Calculated properties

## tetragonal PbSnO2 in P4/nmm, +0.8% equibiaxial strain in (001)
PET-OMAD-S+D3(BJ) (machine-learned potential) results
lowest Γ-point phonon frequency excluding acoustic modes (imaginary reported as negative): 42.94 cm⁻¹